DFT results

a 2-atom Au cluster on α-cristobalite SiO2(101) with 2.4 OSiMe3 and 2.4 OH per nm² (lowest form found, unreacted with the surface) was studied in HSE06+D3(BJ)//r²SCAN+rVV10 (remark: the same calculation in r2SCAN+rVV10 missed its lab check; may include a change of the surface itself; an atom lies within the surface), where its energy released per atom when isolated adatoms aggregate into the cluster (positive if exothermic) equals 1.31 eV, its E_(N−1) + E1 − EN (adsorbed clusters and isolated adatom) equals 2.63 eV and its binding energy per atom relative to free atoms (positive = bound) equals 1.83 eV.

Re_2 on a bare (110)-oriented rutile TiO2 substrate (minimum-energy configuration found, non-reacted with the surface) was studied in HSE06+D3(BJ)//r²SCAN+rVV10 (remark: the same calculation in r2SCAN+rVV10 missed its lab check; rests on an intact structure that is metastable against reacting with the surface; the program warned about an electronic state; depends on the slab's thickness), where its energy released per atom when isolated adatoms aggregate into the cluster (positive if exothermic) equals 1.93 eV and its E_(N−1) + E1 − EN (adsorbed clusters and isolated adatom) equals 3.87 eV.

Within r²SCAN+rVV10, Ni4 cluster adsorbed on monolayer MoTe2 (minimum-energy configuration found, non-reacted with the surface) (remark: this method missed its lab check; an atom lies within the surface; includes the cost of raising sunken adatoms to the surface; rests on an intact structure that is metastable against reacting with the surface; the flat form isn't level) is found to have an energy released per atom when isolated adatoms aggregate into the cluster (positive if exothermic) of -0.20 eV and an E_(N−1) + E1 − EN (adsorbed clusters and isolated adatom) of -0.21 eV.

a 2-atom Sb cluster on TiN(111) terminated by a complete NH layer at the positions of the next N layer (minimum-energy configuration found, non-reacted with the surface) was studied in RPBE (remark: the same calculation in r2SCAN+rVV10 missed its lab check; the intact adatom is only metastable; an idealized termination), where its energy released per atom when isolated adatoms aggregate into the cluster (positive if exothermic) equals 1.35 eV and its E_(N−1) + E1 − EN (adsorbed clusters and isolated adatom) equals 2.69 eV.

the MgO(100)-supported Fe_6 cluster (bare support) (minimum-energy configuration found, non-reacted with the surface) was studied in r²SCAN+rVV10 (remark: this method missed its lab check), where its energy released per atom when isolated adatoms aggregate into the cluster (positive if exothermic) equals 1.21 eV, its E_(N−1) + E1 − EN (adsorbed clusters and isolated adatom) equals 1.72 eV, its E/atom above the bulk metal equals 1.97 eV, its binding energy per atom relative to free atoms (positive = bound) equals 2.92 eV and its fragmentation energy into adsorbed clusters of 3 and 3 atoms equals 4.04 eV.

Within r²SCAN+rVV10, the RuO2(110)-supported Sb_6 cluster (bare support) (minimum-energy configuration found, non-reacted with the surface) (remark: this method missed its lab check; a larger cell may hold a lower, longer shape; the slab's magnetism may be an artefact) is found to have an energy released per atom when isolated adatoms aggregate into the cluster (positive if exothermic) of 0.45 eV, an E_(N−1) + E1 − EN (adsorbed clusters and isolated adatom) of 0.68 eV, a binding energy per atom relative to free atoms (positive = bound) of 3.34 eV, a fragmentation energy into adsorbed clusters of 4 and 2 atoms of 0.44 eV and a fragmentation energy into adsorbed clusters of 3 and 3 atoms of 0.44 eV.